orthorhombic ordered Cd0.5Hg0.5S (space group Pmc2_1); PET-OMat-S (machine-learned potential); average volume per atom: 27 Å^3/atom